Computed values

2H-MoTe2 [P63/mmc], Cu-for-Mo substitution (Cu_Mo); r2SCAN+rVV10; minimum Cu–Te interatomic distance in charge state -2: 2.51 angstrom; displacement of Cu from the lattice site in charge state -2: 1.02 angstrom